Simulation summary

| compound | symmetry | case | theory | result |
|---|---|---|---|---|
| Mg5SSeTe3 | R3m | - | r2SCAN | theoretical density 3.436 g cm⁻³; average nearest-neighbor distance 2.622 angstrom; cell length a 4.373 angstrom; lattice constant c 53.87 angstrom; average distance from the Mg site to its 4 nearest neighbors 2.688 angstrom |
| ZnBe2S3 (zinc beryllium sulfide) | Cc | - | r2SCAN | hole effective mass (harmonic mean over directions) 0.482 m_e; median of the energy distribution of optical transitions 7.544 eV |
| Rb4ZnCdGeSn | Cm | Cm order with 50% unlike pairs | PET-OMat-S (machine-learned potential) | formation energy -0.15 eV/atom |
| NaBiPb2O6 (sodium bismuth lead oxide) | C2/m | - | HSE06 | electron band mass 0.48 m_e |
| W-Cu-Ni compound WCuNi6 | P4/mmm | - | EAM (force field) | G_VRH 57.31 GPa; VRH-averaged elastic modulus E 155.8 GPa; elastic stiffness constant C11 208.2 GPa; elastic stiffness constant C12 189.2 GPa; elastic stiffness constant C13 166.9 GPa; elastic stiffness constant C33 205.8 GPa |
| Na3LuCl6 | R-3 | - | r2SCAN | formation energy -2.29 eV/atom |
| MnTiF6 | P-1 | - | HSEsol | net magnetic moment μ 0.00 μB/atom |
| LaLu5IrTe2 (lanthanum lutetium iridium telluride) | Amm2 | - | PBEsol | formation energy -0.78 eV/atom |
| CuWS4 (copper tungsten sulfide) | P2/c | - | r2SCAN+SOC | mean density of states in a window of roughly ±0.4 eV centred on EF 0.477 states/eV per atom |
| IrCo2RuSi4 (iridium cobalt ruthenium silicide) | Pmmm | at 5 GPa | r2SCAN | cell length a 3.234 angstrom; unit-cell edge length b 3.776 angstrom; lattice constant c 7.562 angstrom; theoretical density 9.415 g cm⁻³; average nearest-neighbor distance 2.473 angstrom; shortest Si nearest-neighbour distance 2.467 angstrom |
| Al4AsN2P | Pmm2 | - | RPA@r2SCAN | formation energy -0.38 eV/atom |
| CaNiO2 (calcium nickel oxide) | P4/mmm | - | TASK | largest local spin magnetic moment μ_spin 1.599 Bohr magnetons |